Computed values

[DFT (r2SCAN)] 3C-SiC:Be (F-43m, 1.56% of Si sites, [Be] = 7.6×10²⁰ cm⁻³), neutral dopant in a 3m configuration, repeated periodically, cell clamped at the dopant-free r2SCAN lattice, SO coupling ignored (remark: not checked against measurements; another form is close in energy, and other methods may prefer it): computed average position of the spin-minority impurity-derived gap band with respect to the valence band top = 0.73 eV, computed E_bottom(in-gap impurity band, minority spin) − E_VBM = 0.57 eV, computed E_top − E_VBM of the minority-spin in-gap impurity band = 0.91 eV, percentage occupancy of the spin-down (minority) impurity band in the gap = 0.0 %, projection of the spin-down (minority) in-gap impurity band onto the Be atom = 7 %, total projected weight on Be's neighbors of the in-gap impurity states in the minority spin channel = 47 %